Computed values

DFT-HSE06 run on Sc4Ag2ZnGa in R-3m, Ta substituting for Sc (next to 4 Ag, 3 Ga and 1 Zn), 1 in 16 finished: DOS within ~0.4 eV of EF = 0.544 states/eV per atom
DFT-PBEsol run on CuLaS2(11-20) in P3m1, d_slab = 12.1 Å finished: conduction band minimum below the vacuum level = 2.57 eV
DFT-HSE06 run on ScLaB2O6 in R-3 finished: calculated largest spacing between adjacent energy levels near the Fermi level = 6.680 eV, calculated ε(lowest unoccupied) − ε(highest occupied) = 6.680 eV
DFT-r2SCAN run on InAlPSb in Cc, (010) surface, 12.7 Å film finished: conduction band minimum below the vacuum level = 3.94 eV
SCAN run on Cd3MgTe3Se in R3m finished: atomic volume = 32.6 Å³ per atom
DFT-PBEsol run on Bi2Sb4O8BrCl in I4/mmm finished: bulk elastic modulus = 77 GPa
DFT-PBEsol run on Al2Ti in P2/m finished: DOS within ~0.4 eV of EF = 0.481 states/eV per atom
DFT-PBEsol run on CoVAs in Pnma, hafnium replacing vanadium, 1/8 substitution finished: cell length a = 5.980 Å, lattice parameter b = 3.678 Å, length of lattice vector c = 6.885 Å, average bond length at the dopant site (15 nearest neighbors) = 2.834 Å, relative change in volume per atom = 2.218 %